Calculated properties

formula & case & theory & remark & result \\
\hline
InGaZnO$_4$ (space group R3m) doped with 1.4×10²¹ cm⁻³ Nb on 11.1% of the In sites & Ga and Zn ordered into separate layers, periodic C$_{1h}$ impurity centers in the neutral charge state, lattice vectors from r2SCAN before doping, SOC off & TASK on r2SCAN geometries & the same calculation in HSE06 missed its lab check; another form is close in energy, and other methods may prefer it; dopant states pin the Fermi level, so the carrier count is an estimate & optical effective mass along c (undoped host with as many electrons in rigid bands) 0.423 m_e; optical effective mass perpendicular to c (undoped host with as many electrons in rigid bands) 0.402 m_e \\
rhombohedral (R3m) InGaZnO$_4$ in which 4% of the Ga is replaced by Ti ([Ti] = 4.9×10²⁰ cm⁻³) & Ga and Zn ordered into separate layers, periodic impurities in the neutral charge state, lattice vectors from r2SCAN before doping, SOC off & r2SCAN & the same calculation in HSE06 missed its lab check & optical effective mass along c (undoped host with as many electrons in rigid bands) 0.355 m_e; optical effective mass perpendicular to c (undoped host with as many electrons in rigid bands) 0.354 m_e \\
InGaZnO$_4$ (space group R3m) doped with 3.1×10²¹ cm⁻³ Ta on 25% of the Zn sites & Ga and Zn ordered into separate layers, periodic C$_{1h}$ impurity centers in the neutral charge state, lattice vectors from r2SCAN before doping, SOC off & r2SCAN & the same calculation in HSE06 missed its lab check; another form is close in energy, and other methods may prefer it & optical effective mass along c (undoped host with as many electrons in rigid bands) 1.07 m_e; optical effective mass perpendicular to c (undoped host with as many electrons in rigid bands) 0.707 m_e \\
Si$_3$Ge (space group P-4m2) with substitutional P occupying 2.08% of the Si sublattice (7.5×10²⁰ atoms/cm³) & ordered alloy, periodic array of neutral dopants, site beside 4 Si, at the undoped r2SCAN lattice, site symmetry -42m, no spin-orbit coupling & HSE06 on r2SCAN geometries & this method missed its lab check; another form is close in energy, and other methods may prefer it & optical effective mass along c (undoped host with as many electrons in rigid bands) 0.414 m_e; optical effective mass perpendicular to c (undoped host with as many electrons in rigid bands) 0.443 m_e \\
Nb-doped 2H-WS$_2$ (P63/mmc, 12.5% of W sites substituted, 2.3×10²¹ cm⁻³) & layered bulk crystal, periodic neutral dopants, pristine r2SCAN+rVV10 cell, no SOC & LAK on r2SCAN+rVV10 geometries & the same calculation in HSE06 missed its lab check & optical effective mass along c (undoped host with as many holes in rigid bands) 1.09 m_e; optical effective mass perpendicular to c (undoped host with as many holes in rigid bands) 0.764 m_e \\
Ga-doped 4H-SiC (P6₃mc, 1.56% of Si sites substituted, 7.6×10²⁰ cm⁻³) & ordered neutral h-site dopants, 4 C neighbors, undoped-host lattice (r2SCAN), site sym. 3m, w/o SOC & LAK on r2SCAN geometries & the same calculation in HSE06 missed its lab check; another form is close in energy, and other methods may prefer it & optical effective mass along c (undoped host with as many holes in rigid bands) 1.04 m_e; optical effective mass perpendicular to c (undoped host with as many holes in rigid bands) 1.12 m_e \\
P-4m2 phase of Si$_3$Ge with indium substituted for 0.694% of its silicon atoms (2.5×10²⁰ dopants per cm³) & ordered alloy, periodic array of neutral dopants, site beside 2 Si and 2 Ge, at the undoped r2SCAN lattice, site symmetry mm2, no spin-orbit coupling & LAK on r2SCAN geometries & the same calculation in HSE06 missed its lab check; another form is close in energy, and other methods may prefer it & optical effective mass along c (undoped host with as many holes in rigid bands) 0.330 m_e; optical effective mass perpendicular to c (undoped host with as many holes in rigid bands) 0.332 m_e \\
InGaZnO$_4$ (space group R3m) doped with 3.1×10²¹ cm⁻³ Hf on 25% of the Ga sites & Ga and Zn ordered into separate layers, periodic impurities in the neutral charge state, lattice vectors from r2SCAN before doping, SOC off & TASK on r2SCAN geometries & the same calculation in HSE06 missed its lab check & optical effective mass along c (undoped host with as many electrons in rigid bands) 1.07 m_e; optical effective mass perpendicular to c (undoped host with as many electrons in rigid bands) 0.549 m_e \\
SnO$_2$:Nb (P42/mnm, 4.17% of the Sn sublattice, [Nb] = 1.1×10²¹ cm⁻³) & periodic dopants in charge state q = 0, undoped lattice parameters from r2SCAN, w/o SOC & LAK on r2SCAN geometries & the same calculation in HSE06 missed its lab check; dopant states pin the Fermi level, so the carrier count is an estimate & optical effective mass along c (undoped host with as many electrons in rigid bands) 0.248 m_e; optical effective mass perpendicular to c (undoped host with as many electrons in rigid bands) 0.299 m_e \\
P-4m2 phase of Si$_3$Ge with arsenic substituted for 6.25% of its germanium atoms (7.5×10²⁰ dopants per cm³) & neutral dopants arranged periodically in an ordered alloy, fixed undoped r2SCAN cell, without spin-orbit interaction & HSE06 on r2SCAN geometries & this method missed its lab check & optical effective mass along c (undoped host with as many electrons in rigid bands) 0.414 m_e; optical effective mass perpendicular to c (undoped host with as many electrons in rigid bands) 0.443 m_e \\
InGaZnO4 (R3m) with Zr on 25% of the Ga sites (3.1×10²¹ cm⁻³) & crystal with Ga and Zn in separate layers, periodic array of neutral dopants, at the undoped r2SCAN lattice, no spin-orbit coupling & HSE06 on r2SCAN geometries & this method missed its lab check & optical effective mass along c (undoped host with as many electrons in rigid bands) 1.05 m_e; optical effective mass perpendicular to c (undoped host with as many electrons in rigid bands) 0.532 m_e \\
InGaZnO4 (R3m) with Ge on 11.1% of the Ga sites (1.4×10²¹ cm⁻³) & crystal with Ga and Zn in separate layers, periodic array of neutral dopants, at the undoped r2SCAN lattice, no spin-orbit coupling & r2SCAN & the same calculation in HSE06 missed its lab check & optical effective mass along c (undoped host with as many electrons in rigid bands) 0.519 m_e; optical effective mass perpendicular to c (undoped host with as many electrons in rigid bands) 0.444 m_e \\
Nb-doped 2H-MoSe$_2$ (P63/mmc) with 4.17% of Mo sites substituted (6.7×10²⁰ cm⁻³) & layered bulk crystal, periodic neutral dopants, pristine r2SCAN+rVV10 cell, no SOC & TASK on r2SCAN+rVV10 geometries & the same calculation in HSE06 missed its lab check & optical effective mass along c (undoped host with as many holes in rigid bands) 1.22 m_e; optical effective mass perpendicular to c (undoped host with as many holes in rigid bands) 0.854 m_e \\
F-doped ZnO (P63mc, 2.08% of O sites substituted, 8.8×10²⁰ cm⁻³) & periodic dopants in charge state q = 0, undoped lattice parameters from r2SCAN, w/o SOC & LAK on r2SCAN geometries & the same calculation in HSE06 missed its lab check & optical effective mass along c (undoped host with as many electrons in rigid bands) 0.427 m_e; optical effective mass perpendicular to c (undoped host with as many electrons in rigid bands) 0.443 m_e \\
V-doped 2H-MoS$_2$ (P63/mmc, 12.5% of Mo sites substituted, 2.3×10²¹ cm⁻³) & layered bulk crystal, periodic neutral dopants, pristine r2SCAN+rVV10 cell, no SOC & TASK on r2SCAN+rVV10 geometries & the same calculation in HSE06 missed its lab check & optical effective mass along c (undoped host with as many holes in rigid bands) 1.17 m_e; optical effective mass perpendicular to c (undoped host with as many holes in rigid bands) 0.853 m_e \\
2H-MoSe2 (P63/mmc) with Ta on 4.17% of the Mo sites (6.7×10²⁰ cm⁻³) & bulk layered crystal, periodic array of neutral dopants, at the undoped r2SCAN+rVV10 lattice, no spin-orbit coupling & r2SCAN on r2SCAN+rVV10 geometries & the same calculation in HSE06 missed its lab check & optical effective mass along c (undoped host with as many holes in rigid bands) 1.31 m_e; optical effective mass perpendicular to c (undoped host with as many holes in rigid bands) 0.895 m_e \\
4H polytype of SiC (P6₃mc) with boron substituted for 6.25% of its silicon atoms (3.0×10²¹ dopants per cm³) & ordered neutral h-site dopants, 4 C neighbors, undoped-host lattice (r2SCAN), site sym. 3m, w/o SOC & HSE06 on r2SCAN geometries & this method missed its lab check; another form is close in energy, and other methods may prefer it & optical effective mass along c (undoped host with as many holes in rigid bands) 1.03 m_e; optical effective mass perpendicular to c (undoped host with as many holes in rigid bands) 1.12 m_e \\
Si3Ge (P-4m2) with Te on 2.08% of the Si sites (7.5×10²⁰ cm⁻³) & ordered alloy, periodic array of neutral dopants, site beside 2 Si and 2 Ge, at the undoped r2SCAN lattice, site symmetry mm2, no spin-orbit coupling & LAK on r2SCAN geometries & the same calculation in HSE06 missed its lab check; another form is close in energy, and other methods may prefer it & optical effective mass along c (undoped host with as many electrons in rigid bands) 0.508 m_e; optical effective mass perpendicular to c (undoped host with as many electrons in rigid bands) 0.457 m_e \\
Si3Ge (P-4m2) with B on 3.12% of the Ge sites (3.8×10²⁰ cm⁻³) & ordered alloy, periodic array of neutral dopants, at the undoped r2SCAN lattice, no spin-orbit coupling & LAK on r2SCAN geometries & the same calculation in HSE06 missed its lab check & optical effective mass along c (undoped host with as many holes in rigid bands) 0.338 m_e; optical effective mass perpendicular to c (undoped host with as many holes in rigid bands) 0.341 m_e \\
GaN (P63mc) with Te on 2.78% of the N sites (1.2×10²¹ cm⁻³) & periodic array of neutral dopants, at the undoped r2SCAN lattice, no spin-orbit coupling & LAK on r2SCAN geometries & the same calculation in HSE06 missed its lab check & optical effective mass along c (undoped host with as many electrons in rigid bands) 0.427 m_e; optical effective mass perpendicular to c (undoped host with as many electrons in rigid bands) 0.478 m_e \\
P63mc phase of ZnO incorporating 1.2×10²¹ I atoms per cm³ in place of 2.78% of its O atoms & periodic dopants in charge state q = 0, undoped lattice parameters from r2SCAN, w/o SOC & HSE06 on r2SCAN geometries & this method missed its lab check & optical effective mass along c (undoped host with as many electrons in rigid bands) 0.435 m_e; optical effective mass perpendicular to c (undoped host with as many electrons in rigid bands) 0.453 m_e \\
P-4m2 phase of Si$_3$Ge with arsenic substituted for 1.56% of its germanium atoms (1.9×10²⁰ dopants per cm³) & neutral dopants arranged periodically in an ordered alloy, fixed undoped r2SCAN cell, without spin-orbit interaction & r2SCAN & the same calculation in HSE06 missed its lab check & optical effective mass along c (undoped host with as many electrons in rigid bands) 0.311 m_e; optical effective mass perpendicular to c (undoped host with as many electrons in rigid bands) 0.581 m_e \\
SnO2 (P42/mnm) with Sb on 3.12% of the Sn sites (8.6×10²⁰ cm⁻³) & periodic array of neutral dopants, at the undoped r2SCAN lattice, no spin-orbit coupling & HSE06 on r2SCAN geometries & this method missed its lab check & optical effective mass along c (undoped host with as many electrons in rigid bands) 0.316 m_e; optical effective mass perpendicular to c (undoped host with as many electrons in rigid bands) 0.389 m_e \\
ZnO (P63mc) with Mo on 2.78% of the Zn sites (1.2×10²¹ cm⁻³) & periodic array of neutral dopants, at the undoped r2SCAN lattice, site symmetry 3m, no spin-orbit coupling & LAK on r2SCAN geometries & the same calculation in HSE06 missed its lab check & optical effective mass along c (undoped host with as many electrons in rigid bands) 0.549 m_e; optical effective mass perpendicular to c (undoped host with as many electrons in rigid bands) 0.567 m_e \\
Sb-doped 4H-SiC (P6₃mc, 0.781% of Si sites substituted, 3.8×10²⁰ cm⁻³) & ordered neutral h-site dopants, 4 C neighbors, undoped-host lattice (r2SCAN), site sym. 3m, w/o SOC & LAK on r2SCAN geometries & the same calculation in HSE06 missed its lab check; another form is close in energy, and other methods may prefer it & optical effective mass along c (undoped host with as many electrons in rigid bands) 0.460 m_e; optical effective mass perpendicular to c (undoped host with as many electrons in rigid bands) 0.405 m_e \\
Br-doped 2H-WS$_2$ (P63/mmc, 6.25% of S sites substituted, 2.3×10²¹ cm⁻³) & layered bulk crystal, periodic neutral dopants, pristine r2SCAN+rVV10 cell, no SOC & LAK on r2SCAN+rVV10 geometries & the same calculation in HSE06 missed its lab check & optical effective mass along c (undoped host with as many electrons in rigid bands) 0.753 m_e; optical effective mass perpendicular to c (undoped host with as many electrons in rigid bands) 0.602 m_e \\
rhombohedral (R3m) InGaZnO$_4$ in which 6.25% of the Zn is replaced by Lu ([Lu] = 7.7×10²⁰ cm⁻³) & Ga and Zn ordered into separate layers, periodic impurities in the neutral charge state, lattice vectors from r2SCAN before doping, SOC off & TASK on r2SCAN geometries & the same calculation in HSE06 missed its lab check & optical effective mass along c (undoped host with as many electrons in rigid bands) 0.414 m_e; optical effective mass perpendicular to c (undoped host with as many electrons in rigid bands) 0.396 m_e \\
4H polytype of SiC (P6₃mc) with arsenic substituted for 2.08% of its carbon atoms (1.0×10²¹ dopants per cm³) & ordered neutral h-site dopants, 4 Si neighbors, undoped-host lattice (r2SCAN), site sym. 3m, w/o SOC & LAK on r2SCAN geometries & the same calculation in HSE06 missed its lab check; another form is close in energy, and other methods may prefer it & optical effective mass along c (undoped host with as many electrons in rigid bands) 0.625 m_e; optical effective mass perpendicular to c (undoped host with as many electrons in rigid bands) 0.387 m_e \\
Nb-doped ZnO (P63mc, 2.08% of Zn sites substituted, 8.8×10²⁰ cm⁻³) & periodic array of neutral dopants, at the undoped r2SCAN lattice, site symmetry m, no spin-orbit coupling & LAK on r2SCAN geometries & the same calculation in HSE06 missed its lab check; another form is close in energy, and other methods may prefer it & optical effective mass along c (undoped host with as many electrons in rigid bands) 0.508 m_e; optical effective mass perpendicular to c (undoped host with as many electrons in rigid bands) 0.526 m_e \\
Si3Ge (P-4m2) with Ga on 2.08% of the Si sites (7.5×10²⁰ cm⁻³) & ordered alloy, periodic array of neutral dopants, site beside 2 Si and 2 Ge, at the undoped r2SCAN lattice, site symmetry mm2, no spin-orbit coupling & r2SCAN & the same calculation in HSE06 missed its lab check; another form is close in energy, and other methods may prefer it & optical effective mass along c (undoped host with as many holes in rigid bands) 0.343 m_e; optical effective mass perpendicular to c (undoped host with as many holes in rigid bands) 0.344 m_e \\
Ta-doped 2H-MoS$_2$ (P63/mmc) with 4.17% of Mo sites substituted (7.7×10²⁰ cm⁻³) & layered bulk crystal, periodic neutral dopants, pristine r2SCAN+rVV10 cell, no SOC & LAK on r2SCAN+rVV10 geometries & the same calculation in HSE06 missed its lab check & optical effective mass along c (undoped host with as many holes in rigid bands) 1.05 m_e; optical effective mass perpendicular to c (undoped host with as many holes in rigid bands) 0.781 m_e \\
tetragonal SnO$_2$ (P42/mnm) doped with 5.7×10²⁰ cm⁻³ F (1.04% of the O sites) & periodic dopants in charge state q = 0, undoped lattice parameters from r2SCAN, w/o SOC & LAK on r2SCAN geometries & the same calculation in HSE06 missed its lab check & optical effective mass along c (undoped host with as many electrons in rigid bands) 0.309 m_e; optical effective mass perpendicular to c (undoped host with as many electrons in rigid bands) 0.376 m_e \\